Calculated properties

r2SCAN+rVV10 run on Ge(100)-(2×1) with OH-Ge-Ge-H dimers, all oriented the same way along the row, reaction O-H* + HfCl4 → O-HfCl3* + HCl (first ligand exchange), periodic surface cell, 1.28 nm² (remark: not checked against measurements) finished: ΔE_ads before reaction (negative if bound) = -1.66 eV, energy of the separated products relative to the separated reactants = -0.70 eV, pre-desorption reaction energy, from separated reactants to adsorbed products = -0.86 eV, desorption energy of the gaseous product = 0.15 eV
ωB97M-V//r2SCAN+rVV10 with a CCSD(T) cluster correction run on H-covered Si(001)-2×1, strained by −1.5% in its plane, reaction GeH4(g) + H* → GeH3* + H2(g) (exchange with a surface group; the molecule's Ge atom gives one of its own H atoms to the leaving group, and takes the surface's) at a surface Si atom, 2.29 nm² cell (remark: not checked against measurements) finished: ΔE_ads before reaction (negative if bound) = -0.24 eV, energy of the separated products relative to the separated reactants = -0.30 eV, pre-desorption reaction energy, from separated reactants to adsorbed products = -0.33 eV, desorption energy of the gaseous product = 0.03 eV
HSE06-D3(BJ)//r2SCAN+rVV10 run on β-Si3N4 (0001) surface with NH2 and NH densities of 6.0 and 6.0 nm⁻², respectively, reaction N-SiCl3* + H → N-SiCl2* + HCl (ligand's removal by a hydrogen atom; following N-H* + SiCl4 → N-SiCl3* + HCl; the grafted Si is bonded to one NH of the surface), periodic surface cell, 1.50 nm² (remark: not checked against measurements) finished: ΔE_ads before reaction (negative if bound) = -0.03 eV, energy of the separated products relative to the separated reactants = 0.27 eV, pre-desorption reaction energy, from separated reactants to adsorbed products = 0.11 eV, desorption energy of the gaseous product = 0.16 eV
rev-vdW-DF2//r2SCAN+rVV10 run on H-passivated Si0.5Ge0.5(001)-2×1, except at the reaction site, reaction Ge2H6(g) → GeH3* + GeH3* (dissociative adsorption) at the two atoms of one dimer (bare Si and bare Si), periodic surface cell, 2.46 nm² (remark: not checked against measurements; one random arrangement of the alloy) finished: ΔE_ads before reaction (negative if bound) = -0.50 eV, ΔE_rxn from the separated reactants to the product = -2.38 eV
HSE06-D3(BJ)//r2SCAN+rVV10 run on H/InN(0001), with the reaction site excluded from the H coverage, reaction H2(g) + CH3* → H* + CH4(g) (exchange with a surface group; the molecule's H atom bonds to the surface group's C atom, and the rest of the molecule stays on the surface) at a surface In atom, 0.75 ML H coverage, H on an adjacent In, 1.30 nm² surface cell (remark: not checked against measurements) finished: ΔE_ads before reaction (negative if bound) = -0.20 eV, energy of the separated products relative to the separated reactants = -0.24 eV, pre-desorption reaction energy, from separated reactants to adsorbed products = -0.63 eV, desorption energy of the gaseous product = 0.39 eV
RPBE//r2SCAN+rVV10 run on bare a-HfO2, etch step CF4(g) → CF3 (on 1 O) + F (on 1 Hf) (CF4 breaking its C-F bond), 1.19 nm^2 surface supercell (remark: not checked against measurements; one patch of a glass that a learned potential made) finished: adsorption energy of the reactant in the initial state, negative when bound = 0.27 eV, ΔE from the separated reactants to the product = -1.02 eV
r2SCAN+rVV10 run on otherwise H-covered 4H-SiC(000-1), reaction SiH4(g) → SiH3* + H* (dissociative adsorption) at two neighbouring top atoms (bare C and bare C), periodic surface cell, 0.98 nm² (remark: not checked against measurements) finished: ΔE_ads before reaction (negative if bound) = -0.26 eV, ΔE_rxn from the separated reactants to the product = -4.32 eV
r2SCAN+rVV10 run on α-cristobalite SiO2(101) with 4.9 single silanols per nm², reaction O-Hf(C5H5)(NMe2)2* + HCOOH → O-Hf(C5H5)(NMe2)(O2CH)* + HNMe2 (co-reactant's ligand exchange; following O-H* + HfCp(NMe2)3 → O-Hf(C5H5)(NMe2)2* + HNMe2; the grafted Hf is bonded to one O of the surface), 1.63 nm² cell (remark: not checked against measurements) finished: ΔE_ads before reaction (negative if bound) = -0.45 eV, energy of the separated products relative to the separated reactants = -0.78 eV, reaction energy ΔE, separated reactants → separated products, at the most favorable site found = -0.96 eV, pre-desorption reaction energy, from separated reactants to adsorbed products = -1.43 eV, desorption energy of the gaseous product = 0.65 eV
RPBE//r2SCAN+rVV10 run on otherwise clean GaN(11-20) surface, reaction NH3(g) + C2H5* → NH2* + C2H6(g) (exchange with a surface group; the molecule's H atom bonds to the surface group's C atom, and the rest of the molecule stays on the surface) at a surface Ga atom, N-H at a neighbouring site, 1.14 nm² periodic surface cell (remark: not checked against measurements) finished: ΔE_ads before reaction (negative if bound) = -0.82 eV, energy of the separated products relative to the separated reactants = -0.60 eV, pre-desorption reaction energy, from separated reactants to adsorbed products = -0.36 eV, desorption energy of the gaseous product = -0.23 eV